DFT results

When a single Cu adatom at a B-type step on Cu(111) with Mn in every other edge site is calculated with transition-state theory on r2SCAN+rVV10 with PBEsol's prefactor (remark: this method missed its lab check on barriers; the added element's arrangement is assumed), the per-path rate constant for hopping along the foot of the step at 25 °C is 1000 s⁻¹, the per-path rate constant for hopping along the foot of the step at 100 °C is 80000 s⁻¹, the per-path rate constant for hopping along the foot of the step at 250 °C is 1.1e+07 s⁻¹ and the per-path rate constant for hopping along the foot of the step at 400 °C is 1.8e+08 s⁻¹.